First-principles data

| crystal | space group | system | functional | result |
|---|---|---|---|---|
| monoclinic ordered BiSbS1.5Te1.5 | Cm, no. 8 | -0.75% [010] uniaxial strain | PBE+D3(BJ) | lattice constant a 19.46 Å; lattice constant b 4.110 Å; lattice constant c 7.182 Å; density 6.629 g/cm³; mean distance to the nearest neighbour 2.823 Å; shortest distance from Bi to its first shell of neighbours 2.738 Å |
| triclinic LiCuMn2O4 | P-1, no. 2 | -1.2% biaxial strain parallel to (001) | DFT (PBE) | largest spin moment on one atom 3.643 μB; energy relative to the unstrained cell 2.467 meV/atom; mean in-plane stress, positive in tension -2.428 GPa |